DFT results

| formula | system | theory | remark | O 1s XPS binding energy shift (initial-state approximation) referenced to the mean of all O sites in the defect-free film [eV] | change in the atom's initial-state O 1s binding energy on introducing the defect [eV] |
|---|---|---|---|---|---|
| InGaZnO4 in the amorphous phase | O atom (neighbours Ga at 1.88 Å (which has 4 O), Zn at 1.96 Å (4 O), In at 2.11 Å (5 O), In at 2.19 Å (5 O); 3.05 Å from the defect) at an O vacancy holding one H (charge +1; as H on metal; the missing O was bonded to 1 In, 1 Ga and 1 Zn; nearest metals Zn at 1.9 Å, Ga at 2.0 Å, In at 2.2 Å, Ga at 2.6 Å and Ga at 2.9 Å) | DFT-r2SCAN | not checked against measurements; a learned potential made the glass; without the cell's charged background, about 0.2 eV higher per unit of positive charge; with the core hole its sign may differ | -0.09 | 0.23 |